First-principles data

| compound | symmetry | case | theory | result |
|---|---|---|---|---|
| UHg2 | P6/mmm | - | MS-B86bl | DOS within ~0.2 eV of EF 1.199 states/eV per atom; average vF 2.099 10⁵ m/s; spin polarization near the Fermi level 68.48 %; maximum site-projected spin moment 2.990 μ_B |
| CaMg2Y3(110) surface | P4/mmm | thickness t = 5.3 Å | SG4 | DOS within ~0.2 eV of EF 1.455 states/eV per atom |
| Sc2ZrNiAu2Al3(010) surface | Amm2 | thickness t = 6.2 Å | r2SCAN+rVV10 | DOS within ~0.2 eV of EF 0.902 states/eV per atom |
| Zr2WSi2(100) surface | P4/mbm | thickness t = 10.0 Å | r2SCAN+SOC | DOS within ~0.2 eV of EF 0.713 states/eV per atom |